HfZrCo (Fddd, orthorhombic) by r2SCAN -> modulus of the zirconium nuclear quadrupole coupling e²Qq/h 31.0 MHz, highest NQR transition frequency for Zr 8.56 MHz, zz component of the Co electric-field-gradient tensor in its principal axis system -3.41 ×10²¹ V/m², asymmetry parameter η of the Co EFG tensor 0.53, modulus of the cobalt nuclear quadrupole coupling e²Qq/h 34.6 MHz, highest NQR transition frequency for Co 7.21 MHz
KCdZnCl5 (C2/c, monoclinic) by r2SCAN+rVV10 -> Cl 3p electron count per atom (filled states) 5.7, barycentre of the filled part of the Cl 3p band referenced to the valence band edge E_v -1.28 eV
CrPSeS3 (C2/m, monoclinic) by r2SCAN+rVV10 shifted to the HSE06 gap -> refractive index in the long-wavelength limit 2.62, high-frequency relative permittivity 6.88, refractive index at a wavelength of 589 nm 2.87, long-wavelength birefringence 0.419, 589 nm birefringence 0.574, energy at which direct absorption first reaches 1 per micrometre 2.47 eV
Ta3GeB2 (P6_3/mmc, hexagonal) by r2SCAN -> reflectivity (450 nm) 48 %, reflectivity (550 nm) 51 %, reflectivity (633 nm) 54 %, reflectivity (650 nm) 55 %
C8H10N4NiO6S2 (P-1, triclinic) by r2SCAN+rVV10 -> Ni 3d electron count per atom (filled states) 8.3, barycentre of the filled part of the Ni 3d band referenced to the valence band edge E_v -1.87 eV, C 2p electron count per atom (filled states) 2.2, barycentre of the filled part of the C 2p band referenced to the valence band edge E_v -6.25 eV, O 2p electron count per atom (filled states) 4.8, barycentre of the filled part of the O 2p band referenced to the valence band edge E_v -4.65 eV
Mg2In2S5 (R3m, rhombohedral) by HSE06 -> calculated lowest direct bandgap 2.06 eV, calculated band gap with SOC 1.89 eV
MgPd4Pt3 (C2/m) by r2SCAN -> width of the energy range where the principal components of Re ε differ in sign 0.00 eV, ⟨ε_2^inter⟩ (800–2500 nm) 63
Zr2Mn3Fe (Ama2, orthorhombic) by r2SCAN -> shear modulus μ 67.0 GPa, elastic modulus (E) 159 GPa, Poisson's ratio ν 0.19, mass density 6.96 g cm⁻³, modulus of hydrostatic compression 85.2 GPa, A_U 0.06